Computed values

With r2SCAN, we obtain for Fe1 Mo1 Sn1 in F4̄3m, cubic a bulk modulus B_0 of 188 GPa.

With a hydrogen-like model (on r2SCAN+rVV10's band mass), we obtain for the Se_N defect in As1 Mg6 N2 P1 in Imm2, orthorhombic (remark: a hydrogen-like estimate) a HSE06 selenium donor ionization energy of 0.01 eV and a deepest defect energy level above the VBM or below the CBM, whichever is closer (DFT-HSE06) of 0.01 eV.

Calculations on a (110)-oriented surface of Al3 Co4 Ge1 in Im3̄m, cubic (slab: large) with r2SCAN yield an E_ads(Cl) from r2SCAN of -1.43 eV, an OH adsorption energy (r2SCAN) of -0.93 eV and an E_ads(Cl) − E_ads(OH) (r²SCAN) of -0.50 eV.

With r2SCAN, we obtain for Ga1 Li2 Pt1 in P6₃/mmc, hexagonal a G of 23.3 GPa and an E of 62.7 GPa.

Calculations on Ge1 O10 Ti4 in I4₁/a, tetragonal with r2SCAN yield a bulk modulus B_0 of 195 GPa.

Calculations on a (101)-oriented surface of Ag3 Au2 Mn1 in C2/m, monoclinic with r2SCAN yield a surface energy σ of 1.05 J m-2.

Calculations on a (101̄2)-oriented surface of Ge2 Pd6 Te1 in P6̄2c, hexagonal with RPBE yield an energy of hydrogen adsorption with the revised Perdew–Burke–Ernzerhof (RPBE) functional of -0.12 eV.

Calculations on Al23 B48 Lu1 in P6/mmm, hexagonal with r2SCAN yield a bulk modulus B_0 of 190 GPa.